[r2SCAN+rVV10] Nd(0001) (P6₃/mmc)/RbErO₂(0001) (R-3m) junction: shortest distance across = 4.32 Å, interface dipole = 1.77 eV
[r2SCAN+rVV10 with HSE06 band edges] ScAlN₂(100) (Pmc2₁) [wurtzite (11-20)] on top of SrMg₂Sb₂(10-11) (P-3m1): valence offset (film less substrate) = -0.840 eV, conduction offset (film less substrate) = 2.08 eV
[r2SCAN+rVV10] P6/mmm ZrB2(10-11) on Fm-3m TaN(100): work of separation = 3.01 J/m², shortest distance across = 2.36 Å, contact potential = 1.08 eV
[r2SCAN+rVV10] Fm-3m ZrC(100) on Pm-3m CsPbF3(100): shortest distance across = 2.23 Å, interface dipole = 0.759 eV
[r2SCAN+rVV10] C2/c GdNbO4(010) on C2/c ZrMo2O8(11-1): work of separation = 1.63 J/m², shortest distance across = 2.13 Å, interface dipole = -0.452 eV
[r2SCAN] monoclinic Ti₄Ta₂C₅ (space group No. 12): bulk modulus = 231 GPa
[r2SCAN+rVV10] SnO₂(100) (P4₂/mnm)/AgSbF₆(100) (Ia-3) junction: work of separation = 0.425 J/m², shortest distance across = 2.13 Å, interface dipole = -0.184 eV
[r2SCAN+rVV10 with HSE06 band edges] LaPb₃(100) (Pm-3m) contact to SrZrN₂(10-14) (R-3m) (remark: this method failed a lab check: a barrier's change between two metals on one substrate): electron barrier = -0.140 eV, hole barrier = 1.29 eV
[r2SCAN+rVV10 with HSE06 band edges] WS₂/Bi₂Te₃ vdW heterojunction (remark: this method failed a lab check: barrier for holes): hole barrier from the lower sheet into the upper = 0.207 eV
[r2SCAN+rVV10] P-4m2 AlInP2(100) [zincblende (110)] on Pm-3m SrZrO3(100), fit 3: work of separation = 1.26 J/m², shortest distance across = 1.78 Å, interface dipole = 2.03 eV
[r2SCAN+rVV10] Ti₂AlC(0001) (P6₃/mmc)/RbSmO₂(10-14) (R-3m) junction, lattice match 2: shortest distance across = 2.04 Å, interface dipole = 4.14 eV
[r2SCAN+rVV10] Cd(0001) on TaN-ended TaN(0001) (ε-TaN structure): work of separation = 1.25 J/m², work of adhesion (at most twice the metal's surface energy) = 0.919 J/m², contact angle = 0 degrees, spacing = 2.56 Å
[r2SCAN+rVV10 with HSE06 band edges] R-3m Pt2Te3(0001) on P63/mmc MoSe2(0001) (remark: this method failed a lab check: a barrier's change between two metals on one substrate): electron barrier = 0.633 eV, hole barrier = 0.768 eV
[r2SCAN] Ca5As4P4 (space group C2/m): volume = 23.9 Å³/atom
[r2SCAN+rVV10 with HSE06 band edges] MoSeS on MoTe2: electron barrier from the lower sheet into the upper = -0.573 eV
[r2SCAN+rVV10] Au(111) (Fm-3m)/NbAu₂(11-20) (P6/mmm) junction, lattice match 3: work of separation = 3.08 J/m², shortest distance across = 2.69 Å, contact potential = 0.0979 eV
[r2SCAN+rVV10] Pd(100) (Fm-3m)/ZnTe(100) (F-43m) junction (remark: this method failed a lab check: work of separation): work of separation = 2.45 J/m²
[r2SCAN+rVV10 with HSE06 band edges] Ti₈C₅(0001) (R-3m) contact to Bi₂Se₃(0001) (R-3m) (remark: this method failed a lab check: a barrier's change between two metals on one substrate): hole barrier = 1.09 eV
[r2SCAN] trigonal RaZnO₂ (space group No. 152): bulk modulus = 88 GPa
[r2SCAN+rVV10] Cmcm NbB(010) on Fm-3m NdTe(100): work of separation = 2.62 J/m², shortest distance across = 2.93 Å, contact potential = 1.16 eV
[r2SCAN+rVV10] RuAl(110) (Pm-3m)/MgAl₂O₄(110) (Fd-3m) junction (remark: this method failed a lab check: work of separation): work of separation = 1.35 J/m²
[r2SCAN] hexagonal Tm₁₀In₃Bi₃ (space group No. 189): shear modulus = 44 GPa, Young's modulus = 108 GPa
[r2SCAN+rVV10] 2L-TaCoTe₄: normal stiffness = 55.2 GPa/nm, shear stiffness = 19.4 GPa/nm, gap between the layers' outermost nuclei = 2.89 Å
[r2SCAN+rVV10 with HSE06 band edges] Pm-3m CsBr(110) on Fm-3m ZrO2(110): valence offset (film less substrate) = -0.560 eV, conduction offset (film less substrate) = 0.0111 eV
[r2SCAN+rVV10 with HSE06 band edges] YPd₃(111) (Pm-3m) contact to RbErO₂(0001) (R-3m) (remark: this method failed a lab check: a barrier's change between two metals on one substrate; 4f levels left out): electron barrier = 4.36 eV, hole barrier = 0.733 eV
[r2SCAN+rVV10 with HSE06 band edges] ZrO2-ended BaZrO₃(001) (cubic perovskite type) covered by Cr(110): electron barrier = 0.924 eV
[r2SCAN+rVV10] Cu₂ZnGeS₄(103) (I-42m)/Ba₄Sb₂O(101) (I4/mmm) junction, lattice match 2: work of separation = 1.33 J/m², shortest distance across = 2.60 Å, interface dipole = 2.79 eV
[r2SCAN+rVV10] LiTl(100) (Pm-3m)/YVO₄(110) (I4₁/amd) junction (remark: this method failed a lab check: work of separation): work of separation = 1.12 J/m²
[r2SCAN with hybrid band edges] interface between a-Al₀.₇B₀.₃O₀.₆N₀.₆ and GaN (remark: a learned potential made the glass; this method failed a lab check: barrier for electrons): electron barrier = 2.47 eV
[r2SCAN+rVV10] P63/mmc Ru(0001) on R-3m RbNdS2(10-14) (remark: this method failed a lab check: work of separation): work of separation = 1.29 J/m²
[r2SCAN+rVV10 with HSE06 band edges] Fm-3m Rh(110) on P21/c Ba2TiO4(10-1) (remark: this method failed a lab check: a barrier's change between two metals on one substrate): electron barrier = 2.47 eV, hole barrier = 3.30 eV
[r2SCAN+rVV10] I4mm BaSrTi2O6(100) [perovskite (110)] on Pnma Sb2S3(100): work of separation = 0.362 J/m², shortest distance across = 2.01 Å, interface dipole = -0.415 eV